DFT results

SiGe3 in Cm, No. 8 | MS2 (remark: doubtful: it includes the strain energy of another functional's geometry) | enthalpy of mixing ΔH_mix with respect to pure C2/m silicon and C2/m germanium 17.81 meV atom⁻¹